Computed values

Compound; Space group; Functional; Result
CaPdSi; P4/nmm; DFT-PBEsol; "lowest optical phonon at the zone centre (negative if imaginary) 106.5 cm⁻¹; resistivity from phonons at 300 K (in the basal plane) 23.46 μΩ cm; resistivity from phonons at 300 K (along c) 52.19 μΩ cm; electron-phonon coupling constant λ 0.486; electrons' mean free path at 300 K 5.255 nm"
Ag2GeSTe2; P3m1; PET-OMat-S (machine-learned potential); volume 23 Å³ per atom